DFT-HSE06 run on Rb2Co3S4 (Ibam), (112) slab, S termination above Rb, from the bulk band edges finished: ionization energy = 5.36 eV
r2SCAN with HSE06 band edges run on baghdadite (Ca3ZrSi2O9), phosphorus dopant on a silicon site, Wyck. 4e, frac. coords [0.4, 0.14, 0.81] (remark: further charges may be stable) finished: zero phonon line (hole capture at charge 0) = 4.90 eV, relaxation energy (hole capture at charge 0) = 1.19 eV, mean phonon energy (hole capture at charge 0) = 72 meV, lower bound on the Huang Rhys factor (hole capture at charge 0) = 16.5, classical barrier to nonradiative capture (hole capture at charge 0) = 2.90 eV, emission peak if radiative (hole capture at charge 0) = 3.71 eV